Calculations on BaMg2Zn in Cmcm with r²SCAN yield a bulk modulus of 26 GPa.
Calculations on Sr2RhAg3Sn4 in P-4m2 with r²SCAN yield an interband ε2 (3 eV) of 9.2 and an interband ε2 (5 eV) of 5.5.
Calculations on Zr9S2 in I41/amd with r²SCAN yield a bulk modulus of 111 GPa.
Calculations on BaCaMnS3 in Cmcm with r2SCAN+rVV10 yield a volume of 24.6 Å³ per atom.
Calculations on RbCuZrTe3 in P21/m with r2SCAN+rVV10 yield a volume of 31.4 Å³ per atom.
Calculations on Na3In3VCl8 in R-3m with r2SCAN+U+rVV10 yield an electron mass (in the ab plane) of 0.58 m_e and an electron mass (along c) of 0.77 m_e.
With r2SCAN+U+rVV10, we obtain for Mn(SO4)2·2H2O in P-1 an electrons per atom (filled shells, Mn 3d) of 4.8, a band centre from the valence band top (filled shells, Mn 3d) of -4.35 eV, an electrons per atom (filled shells, H 1s) of 0.4, a band centre from the valence band top (filled shells, H 1s) of -7.33 eV, an electrons per atom (filled shells, S 3p) of 1.2 and a band centre from the valence band top (filled shells, S 3p) of -6.00 eV.
Calculations on CaAg3Al2 in Cmmm with r²SCAN yield a bulk modulus of 80 GPa.